Calculated properties

Calculations on a Ru atom (bonded to 3 O of the surface) of the adsorbed product of the step O-H* + O-Ru(EtCp)* → (O)2Ru* + EtCpH (earlier: Ru(EtCp)(dmpd) binds at O-H and loses dmpd as Hdmpd; dmpd = 2,4-dimethylpentadienyl) on amorphous SiO2 with a surface OH density of 4.1 nm⁻² (areal coverage of 0.69 per square nanometer) with HSE06 ΔSCF on r2SCAN+rVV10 geometries (remark: its lab check passed, but had no case like this; one small patch, and a learned potential made the glass; the surface is metastable, as it has a lower form; its calibration, in a metal, may not carry over; the product may have lower forms; less sure, as electrons probably drifted into a level that the hole pulls down; about the mean of a spin-split line; functionals disagree widely; less sure for a transition metal in a compound) yield a Ru 3d5/2 core ionization energy (relative to the vacuum level of the surface with no adsorbate, calibrated using one experimental peak) of 289.21 eV. Calculations on a surface Ru atom (bonded to 9 Ru, and to N of the adsorbate; 1.2 Å below the adsorbate-free surface's top heavy atom) beside intact adsorbed (3-aminopropyl)triethoxysilane on Ru(0001), with a quarter layer of O in hcp hollows (2×2) (coverage 0.57 per nm²) with RPBE ΔSCF on r2SCAN+rVV10 geometries (remark: its lab check passed, but had no case like this) yield a Ru 3d5/2 binding energy (referenced to the Fermi level, calibrated to one measured line) of 279.71 eV and a Ru 3d5/2 core-level shift with respect to the substrate line of -0.29 eV.